First-principles data

[PBE0-D3(BJ)//ωB97X-D3(BJ)] gas-phase electron-impact dissociative ionization TaH2Cl3 + e⁻ → H⁺ + TaHCl3 + 2e⁻ (remark: not checked against measurements): thermochemical threshold E_th(0 K) = 16.13 eV
[CCSD(T)//ωB97X-D3(BJ)] the gas-phase dissociative electron attachment e⁻ + PtI → Pt⁻ + I (remark: not checked against measurements; includes a large, rough spin-orbit shift): thermochemical threshold E_th(0 K) = 0.37 eV
[PBE0-D3(BJ)//ωB97X-D3(BJ)] the gas-phase dissociative electron attachment e⁻ + Te(OH)(OEt) → Te(OH) + OEt⁻ (remark: not checked against measurements): thermochemical threshold E_th(0 K) = 0.74 eV
[ωB97M-V//ωB97X-D3(BJ)] gas-phase DI channel e⁻ + GeCl(NH2) → 2e⁻ + Ge(NH2)⁺ + Cl (remark: not checked against measurements): thermochemical threshold E_th(0 K) = 10.95 eV
[B2GP-PLYP-D3(BJ)//ωB97X-D3(BJ)] gas-phase dissociative ionization e⁻ + MoCl5(NMe3) → MoCl5 + NMe3⁺ + 2 e⁻ (remark: not checked against measurements): thermochemical threshold E_th(0 K) = 8.72 eV
[r²SCAN-D4//ωB97X-D3(BJ)] the gas-phase dissociative electron attachment e⁻ + Hf(SiCl3)Cl3 → HfCl3⁻ + SiCl3 (remark: not checked against measurements): thermochemical threshold E_th(0 K) = 1.48 eV
[ωB97M-V//ωB97X-D3(BJ)] gas-phase electron-impact dissociative ionization RuI2 + e⁻ → I⁺ + RuI + 2e⁻ (remark: not checked against measurements; includes a large, rough spin-orbit shift): thermochemical threshold E_th(0 K) = 12.79 eV
[B2GP-PLYP-D3(BJ)//ωB97X-D3(BJ)] gas-phase dissociative ionization e⁻ + GaMe2(StBu) → GaMe(StBu) + CH3⁺ + 2 e⁻ (remark: not checked against measurements): thermochemical threshold E_th(0 K) = 12.86 eV
[B2GP-PLYP-D3(BJ)//ωB97X-D3(BJ)] gas-phase DEA reaction e⁻ + CoH → Co⁻ + H (remark: not checked against measurements; the double hybrid and the other functionals disagree; spin-contaminated; an electronic state is unsure): thermochemical threshold E_th(0 K) = 0.98 eV
[r²SCAN-D4//ωB97X-D3(BJ)] gas-phase EI fragmentation pathway GeCl2(NH2)2 + e⁻ → [GeCl2(NH2)]⁺ + NH2 + 2e⁻ (remark: not checked against measurements): thermochemical threshold E_th(0 K) = 11.14 eV
[CCSD(T)//ωB97X-D3(BJ)] F⁻ production by DEA to gas-phase TaF3Cl2 with TaF2Cl2 as the neutral fragment (remark: not checked against measurements): thermochemical threshold E_th(0 K) = 2.39 eV
[B2GP-PLYP-D3(BJ)//ωB97X-D3(BJ)] gas-phase DI channel e⁻ + WO(NH2) → 2e⁻ + W(NH2)⁺ + O (remark: not checked against measurements): thermochemical threshold E_th(0 K) = 14.37 eV
[ωB97M-V//ωB97X-D3(BJ)] the gas-phase dissociative electron attachment e⁻ + ZnEtI → ZnI⁻ + C2H5 (remark: not checked against measurements): thermochemical threshold E_th(0 K) = 0.48 eV
[r²SCAN-D4//ωB97X-D3(BJ)] gas-phase electron-impact dissociative ionization SeO2Br2 + e⁻ → O⁺ + SeOBr2 + 2e⁻ (remark: not checked against measurements): thermochemical threshold E_th(0 K) = 16.04 eV
[ωB97M-V//ωB97X-D3(BJ)] gas-phase dissociative ionization e⁻ + (SiMe2OMe)2O → CH3OSi(CH3)OSi(CH3)2OCH3⁺ (rearranged) + CH3 + 2 e⁻, parent molecule: 1,3-dimethoxytetramethyldisiloxane (remark: not checked against measurements): thermochemical threshold E_th(0 K) = 8.77 eV
[PBE0-D3(BJ)//ωB97X-D3(BJ)] O⁻ production by DEA to gas-phase TeO(OH) with Te(OH) as the neutral fragment (remark: not checked against measurements): thermochemical threshold E_th(0 K) = 2.40 eV